Calculated properties

Calculations on the (100) surface of Sc3CoC4 in Immm (8.4 Å film) with DFT (LDA) yield a vacuum work function of 4.07 eV.
With rev-vdW-DF2, we obtain for a 2D sheet of Fe$_{2}$PCl in P4mm, no. 99 (layer count 4) (remark: doubtful) a vacuum work function of 3.77 eV.
With DFT-PBE, we obtain for the (1 0 0) facet of LaPd$_{2}$Al$_{2}$ in P4/nmm, no. 129 (6.6 Å slab) a vacuum work function of 3.69 eV.
Calculations on the (1 0 0) facet of RhIrO$_{4}$ in Cmmm, no. 65 (6.4 Å slab) with DFT-r2SCAN yield a vacuum work function of 6.52 eV.
With DFT-PBEsol, we obtain for the (1 1 0) facet of Ni$_{2}$GaAl in Fm-3m, no. 225 (4.1 Å slab) a vacuum work function of 4.85 eV.
Calculations on the (0 0 1) facet of WMo in Imma, no. 74 (9.0 Å slab) with DFT-PBE yield a vacuum work function of 4.71 eV.
With DFT-PBEsol, we obtain for the (0 0 1) facet of orthorhombic Co$_{2}$P (9.8 Å slab) a vacuum work function of 4.96 eV.
With PBE+D3(BJ), we obtain for a 2D sheet of MoSTe in P6$_{3}$mc, no. 186 (layer count 2) a vacuum work function of 3.27 eV.
Calculations on the (11-20) facet of WMo$_{6}$ in R-3, no. 148 (17.6 Å slab) with DFT-PBEsol yield a vacuum work function of 4.32 eV.
Calculations on P substituting for O (site 1 of 3) in a sheet of MoO3 (16.7% P) with DFT (LDA) (remark: doubtful) yield a vacuum work function of 7.54 eV.
Calculations on the (1 0 0) facet of ZrFePdSi$_{2}$ in I-4m2, no. 119 (3.9 Å slab) with PBE+rVV10L (remark: doubtful) yield a vacuum work function of 4.60 eV.
With DFT-PBE, we obtain for the (0 1 0) facet of PtPdSi$_{2}$ in Pmn2$_{1}$, no. 31 (16.7 Å slab) a vacuum work function of 4.84 eV.
With DFT-PBEsol, we obtain for the (0 1 0) facet of NaLiGa$_{8}$ in C2/m, no. 12 (6.3 Å slab) a vacuum work function of 3.98 eV.
Calculations on the (11-20) facet of CoNiSi$_{4}$ in R-3m, no. 166 (7.5 Å slab) with DFT (LDA) yield a vacuum work function of 5.21 eV.
With DFT-PBEsol, we obtain for the (1 1 0) facet of Cr$_{2}$In in I4/mmm, no. 139 (10.6 Å slab) a vacuum work function of 4.68 eV.
With PW91, we obtain for the (0 0 1) facet of RhSn in P2$_{1}$3, no. 198 (10.2 Å slab) a vacuum work function of 4.51 eV.
With DFT-PBE, we obtain for As substituting for Te in a sheet of MoTe2 (7.14% As) (remark: doubtful) a vacuum work function of 5.00 eV.
With DFT-r2SCAN, we obtain for the (1 1 1) facet of L12 Cu$_{3}$Au in Pm-3m, no. 221 (6.6 Å slab) a vacuum work function of 4.93 eV.
Calculations on a thin (100)-oriented layer of TiNbO$_{4}$ (t$_{film}$ ≈ 10 Å, surface ∥ parent {110}_tet, Se replacing the outermost O) with PBEsol+U yield a vacuum work function of 5.10 eV.
Calculations on Si substituting for Ga in a sheet of GaSe (1 in 18) with DFT-PBE (remark: doubtful) yield a vacuum work function of 3.88 eV.
Calculations on the (0 0 1) facet of K$_{2}$PdF$_{4}$ in I4/mmm, no. 139 (6.4 Å slab) with revPBE yield a vacuum work function of 2.97 eV.
Calculations on the (1 0 0) facet of LaIrGe$_{3}$ in I4mm, no. 107 (11.2 Å slab) with rev-vdW-DF2 yield a vacuum work function of 4.05 eV.
Calculations on the (1 1 0) facet of ZrTaC$_{2}$ in P4/mmm, no. 123 (4.6 Å slab) with DFT-PBE yield a vacuum work function of 3.23 eV.
Calculations on the (110) surface of MoN in I4/mmm (4.0 Å film) with DFT-PBEsol yield a vacuum work function of 3.68 eV. Experiment gives MoN (phase not stated) a work function of 5.33 eV (capacitor top electrode material).